Calculated properties

rev-vdW-DF2 gives the reaction Mo(PhMe)2* → Mo(cyclo[C(CH2)CHCHCHCHCH])(PhMe)* + H* on Mo(110) precovered with 9.1 H per nm² (in-plane cell area 1.75 nm²) (remark: this method missed its lab check on clean surfaces' barriers; any barrier to entering the layer is left out) an ETS − E(gas-phase reactant) of -1.47 eV.

optB88-vdW//rev-vdW-DF2 gives SiH3N(CH3)2* dissociation to SiH2N(CH3)2* + H* on the (111) face of Si-terminated NiSi2 carrying 1.7 PF3 per nm² (in-plane cell area 1.15 nm²) (remark: the same calculation in rev-vdW-DF2 missed its lab check on clean surfaces' barriers; the barrier may be too high, as the path starts above the reactants' lowest state; the saddle has no imaginary mode on a rigid slab; any barrier to entering the layer is left out) an ETS − E(gas-phase reactant) of -0.81 eV.

optB88-vdW//rev-vdW-DF2 predicts that MoO2Br2* → MoOBr2* + O* on tetragonal MoSi2(112), Si-terminated, 4.0 N(CH3)2 nm⁻² precoverage (in-plane cell area 1.24 nm²) (remark: the same calculation in rev-vdW-DF2 missed its lab check on clean surfaces' barriers; the surface itself rearranges; any barrier to entering the layer is left out) has an ETS − E(gas-phase reactant) of -2.40 eV.

optB88-vdW//rev-vdW-DF2 predicts that the dissociation of adsorbed CH3CH(CH3)OH into adsorbed CH3CH(CH2)OH and H on PF3-precovered Ru(0001) (2.9 PF3 per nm²) (in-plane cell area 1.02 nm²) (remark: the same calculation in rev-vdW-DF2 missed its lab check on clean surfaces' barriers; any barrier to entering the layer is left out) has an ETS − E(gas-phase reactant) of -0.52 eV.

optB88-vdW//rev-vdW-DF2 predicts that PtCl2(CO)2* ⟶ PtCl(CO)2* + Cl* on a 15.8 nm⁻² Si-precovered, Si-terminated PtSi(011) surface (b < a < c) (in-plane cell area 1.58 nm²) (remark: the same calculation in rev-vdW-DF2 missed its lab check on clean surfaces' barriers; the barrier may be too high, as the path starts above the reactants' lowest state; the saddle has no imaginary mode on a rigid slab; the search may have missed a lower arrangement of the layer; the saddle is mainly another motion than the bond's breaking) has an ETS − E(gas-phase reactant) of -1.33 eV.

RPBE//rev-vdW-DF2 gives the reaction Ni(CH2CHCH2)(Cp)* → Ni(cyclo[CCHCHCHCH])(CH2CHCH2)* + H* on Ni/Si-terminated NiSi(111) precovered with 2.6 N(CH3)2 per nm² (in-plane cell area 1.16 nm²) (remark: the barrier may be too high, as the path starts above the reactants' lowest state; the layer rearranges into a higher form than its reference, and a lower one may exist; any barrier to entering the layer is left out) an ETS − E(gas-phase reactant) of 2.39 eV.

r2SCAN+rVV10//rev-vdW-DF2 predicts that the reaction Co(acac)3* → Co(CH3C(O)CHC(CH2)O)(acac)2* + H* on Si-terminated CoSi2(111) precovered with 6.1 Co per nm² (1.49 nm² cell, acac: acetylacetonate) (remark: the same calculation in rev-vdW-DF2 missed its lab check on clean surfaces' barriers; the barrier may be too high, as the path starts above the reactants' lowest state; may include the slab's own magnetism) has an ETS − E(gas-phase reactant) of -1.99 eV and a coverage-induced shift of the transition-state energy from its clean-surface value, both relative to the gas phase of -1.58 eV.

r2SCAN+rVV10//rev-vdW-DF2 gives the dissociation of adsorbed Rh(CH2CHCH2)3 into adsorbed Rh(CH2CHCH2)2(CH2CHCH) and H on CO-precovered Rh(211) (7.3 CO per nm²) (in-plane cell area 1.78 nm²) (remark: the same calculation in rev-vdW-DF2 missed its lab check on clean surfaces' barriers; the barrier may be too high, as the path starts above the reactants' lowest state; any barrier to entering the layer is left out; the slab's lower magnetic state isn't used) an ETS − E(gas-phase reactant) of -2.43 eV.

RPBE//rev-vdW-DF2 predicts that the SiH3Cl* → SiH3* + Cl* elementary reaction on Si-terminated TaSi2 ((10-12) facet) with an Cl precoverage of 9.2 per nm² (in-plane cell area 1.53 nm²) (remark: the layer has a lower arrangement that the search missed; the barrier may be too high, as the path starts above the reactants' lowest state; the surface itself rearranges; counts from the reactant's rearranged layer; the top may be too high, as its layer is in a higher form than the reactant's; may include a further rebuilding of the surface; the layer is metastable) has an ETS − E(gas-phase reactant) of 4.17 eV.

RPBE//rev-vdW-DF2 gives the reaction AlH3(N(CH3)3)* → AlH2(N(CH3)3)* + H* on Al/Ir-terminated IrAl(110) precovered with 6.8 Cl per nm² (in-plane cell area 1.02 nm²) (remark: the saddle has no imaginary mode on a rigid slab; any barrier to entering the layer is left out) an ETS − E(gas-phase reactant) of -1.80 eV.

rev-vdW-DF2 predicts that breakdown of CH3OH* into CH3* and OH* on an Ir(111) surface carrying a preadsorbed O layer of 9.7 atoms per nm² (in-plane cell area 1.03 nm²) (remark: this method missed its lab check on clean surfaces' barriers; the barrier may be too high, as the path starts above the reactants' lowest state; the layer rearranges into a higher form than its reference, and a lower one may exist; the search may have missed a lower arrangement of the layer) has an ETS − E(gas-phase reactant) of 1.69 eV and a coverage-induced shift of the transition-state energy from its clean-surface value, both relative to the gas phase of 0.24 eV.

RPBE//rev-vdW-DF2 predicts that C2H6* → C2H5* + H* on Al/Cu-terminated θ-CuAl2(101) has an ETS − E(gas-phase reactant) of 1.92 eV.

optB88-vdW//rev-vdW-DF2 predicts that the reaction CoCp2* → Co(Cp)* + (Cp)* on Co/Si-terminated CoSi(100) precovered with 6.4 Cl per nm² (1.56 nm² cell) (remark: the same calculation in rev-vdW-DF2 missed its lab check on clean surfaces' barriers; any barrier to entering the layer is left out; DFT didn't follow the whole path) has an ETS − E(gas-phase reactant) of -0.03 eV.

r2SCAN+rVV10//rev-vdW-DF2 predicts that the reaction Ni(iPr-dad)2* → Ni(CH3CH(CH3)NCHCHNC(CH3)CH3)(iPr-dad)* + H* on Al/Ni-terminated NiAl(110) precovered with 0.6 iPr-dad per nm² (1.64 nm² cell, iPr-dad: 1,4-diisopropyl-1,4-diazabutadiene) (remark: the same calculation in rev-vdW-DF2 missed its lab check on clean surfaces' barriers; any barrier to entering the layer is left out) has an ETS − E(gas-phase reactant) of -0.73 eV.

RPBE//rev-vdW-DF2 gives the reaction Ru(CO)5* → Ru(CO)4* + CO* on Al-terminated RuAl(100) precovered with 6.2 CH3 per nm² (1.61 nm² cell) an ETS − E(gas-phase reactant) of 3.09 eV and a coverage-induced shift of the transition-state energy from its clean-surface value, both relative to the gas phase of 3.74 eV.

RPBE//rev-vdW-DF2 gives the formation of N(CH3)2* and SiH3* from SiH3N(CH3)2* on the Si-terminated (110) face of Mo3Si precoated with silicon at 8.9 at./nm² (in-plane cell area 1.35 nm²) an ETS − E(gas-phase reactant) of 0.36 eV.

r2SCAN+rVV10//rev-vdW-DF2 predicts that the reaction Ru(CO)4* → Ru(CO)3* + CO* on Ru/Si-terminated CsCl-type RuSi(110) precovered with 4.1 CO per nm² (in-plane cell area 0.97 nm²) (remark: the same calculation in rev-vdW-DF2 missed its lab check on clean surfaces' barriers; the barrier may be too high, as the path starts above the reactants' lowest state; the saddle has no imaginary mode on a rigid slab) has an ETS − E(gas-phase reactant) of -3.24 eV.

rev-vdW-DF2 predicts that the reaction AlCl3* → AlCl2* + Cl* on Al-terminated γ-TiAl(110) precovered with 6.6 I per nm² (in-plane cell area 1.37 nm²) (remark: this method missed its lab check on clean surfaces' barriers; the barrier may be far too high, as the path may not begin at the reactant's lowest pose; the surface itself rearranges; may include a further rebuilding of the surface; any barrier to entering the layer is left out) has an ETS − E(gas-phase reactant) of 0.07 eV.

rev-vdW-DF2 predicts that Zn(C2H5)(acac)(ads) → Zn(acac)(ads) + C2H5(ads) over Co(0001) (acac: acetylacetonate) (remark: this method missed its lab check) has an ETS − E(gas-phase reactant) of -1.41 eV.

optB88-vdW//rev-vdW-DF2 gives the surface reaction SiH3CH3* → SiH2CH3* + H* on the silicon-terminated (111) face of C54-phase TiSi2 at an initial CH3CH(CH3)O coverage of 4.4 per nm² (in-plane cell area 1.36 nm²) (remark: the same calculation in rev-vdW-DF2 missed its lab check on clean surfaces' barriers; the layer has a lower arrangement that the search missed; the saddle has no imaginary mode on a rigid slab; the surface itself rearranges; counts from the reactant's rearranged layer; the top may be too high, as its layer is in a higher form than the reactant's; the search may have missed a lower arrangement of the layer; a reactant or product has no intact minimum) an ETS − E(gas-phase reactant) of 0.93 eV.

r2SCAN+rVV10//rev-vdW-DF2 gives the elementary step SiH3N(CH3)2(ads) → SiH2N(CH3)2(ads) + H(ads) on CO-precovered (5.7 nm⁻²) δ-Ni2Si(100) with Ni termination, indexed in the b < a < c setting (in-plane cell area 1.05 nm²) (remark: the same calculation in rev-vdW-DF2 missed its lab check on clean surfaces' barriers; the layer rearranges into a higher form than its reference, and a lower one may exist) an ETS − E(gas-phase reactant) of -1.85 eV and a coverage-induced shift of the transition-state energy from its clean-surface value, both relative to the gas phase of 0.58 eV.